Computed values

formula  symmetry  method  result
HfAgTmS₄  Imma, orthorhombic  r²SCAN shifted to the HSE06 gap  n_∞ 2.60; electronic contribution to the dielectric constant 6.75; n at 589 nm 2.87; birefringence in the long-wavelength limit 0.043; optical anisotropy Δn (589 nm) 0.007; threshold energy for direct absorption of 1 per micrometer 1.91 eV
AlFeCo₂  P4/mmm, tetragonal  r²SCAN  per-atom electron population of the occupied Co(3d) states 7.9; E_F-referenced center of mass of the occupied Co 3d partial DOS -2.02 eV; per-atom electron population of the occupied Fe(3d) states 6.6; E_F-referenced center of mass of the occupied Fe 3d partial DOS -3.12 eV; per-atom electron population of the occupied Al(3p) states 2.5; E_F-referenced center of mass of the occupied Al 3p partial DOS -4.03 eV
MgTlP  R-3m  r²SCAN+rVV10  mean Mg Bader volume 6.6 Å3; mean Tl Bader volume 31.7 Å3; mean P Bader volume 36.7 Å3
Ga₆Mg₂Ge  Immm, orthorhombic  r²SCAN  computed VBM–CBM gap 0.00 eV
YCuAu4Zn2  R-3m  r²SCAN  per-atom electron population of the occupied Y(4d) states 2.2; E_F-referenced center of mass of the occupied Y 4d partial DOS -2.61 eV; per-atom electron population of the occupied Cu(3d) states 9.8; E_F-referenced center of mass of the occupied Cu 3d partial DOS -2.63 eV; per-atom electron population of the occupied Au(5d) states 9.7; E_F-referenced center of mass of the occupied Au 5d partial DOS -4.97 eV
Mo₂W₂Nb₃  P-1, triclinic  r²SCAN  density of states at the Fermi level with spin-orbit coupling 0.51 per eV per atom
TlPH₂Se₂  C2/m, monoclinic  HSE  computed VBM–CBM gap 2.29 eV
Ru₂YB₂  I4/mmm, tetragonal  r²SCAN  Y 4d PDOS at E_F (states/eV/Y atom) 0.45; Ru 4d PDOS at E_F (states/eV/Ru atom) 0.43; B 2p PDOS at E_F (states/eV/B atom) 0.19
Ba₆OSe₃S₂  C2/m, monoclinic  r²SCAN+rVV10  mean Ba Bader volume 27.9 Å3; mean O Bader volume 23.3 Å3; mean Se Bader volume 41.3 Å3; mean S Bader volume 36.1 Å3
Au₂Pd₈S  P-1, triclinic  r²SCAN  mean net atomic charge of Pd from Bader analysis 0.06 e; mean net atomic charge of Au from Bader analysis -0.17 e; mean net atomic charge of S from Bader analysis -0.14 e
PmLaTl₂S₄  P2/m, monoclinic  r²SCAN+rVV10  mean Tl Bader volume 30.8 Å3; mean La Bader volume 21.1 Å3; mean Pm Bader volume 18.7 Å3; mean S Bader volume 30.7 Å3
IrRh₂Fe  I-4m2, tetragonal  r²SCAN  per-atom electron population of the occupied Fe(3d) states 6.5; E_F-referenced center of mass of the occupied Fe 3d partial DOS -3.53 eV; per-atom electron population of the occupied Rh(4d) states 8.2; E_F-referenced center of mass of the occupied Rh 4d partial DOS -3.15 eV; per-atom electron population of the occupied Ir(5d) states 7.9; E_F-referenced center of mass of the occupied Ir 5d partial DOS -3.35 eV